Computed values

r²SCAN+rVV10 run on Nb0.48Hf0.3Ta0.14Ti0.08O2.31 glass (remark: a learned potential made the glass) finished: vibrational specific heat (harmonic, T = 500 K) = 0.442 kJ/(kg K), vibrational specific heat (harmonic, T = 600 K) = 0.458 kJ/(kg K)
r²SCAN+rVV10 run on Se-S-As glass (30 at.% S and 10 at.% As, balance Se) (remark: a learned potential made the glass) finished: vibrational specific heat (harmonic, T = 100 K) = 0.254 kJ/(kg K), vibrational specific heat (harmonic, T = 150 K) = 0.305 kJ/(kg K), vibrational specific heat (harmonic, T = 200 K) = 0.334 kJ/(kg K), vibrational specific heat (harmonic, T = 250 K) = 0.350 kJ/(kg K), vibrational specific heat (harmonic, T = 300 K) = 0.360 kJ/(kg K), vibrational specific heat (harmonic, T = 400 K) = 0.371 kJ/(kg K)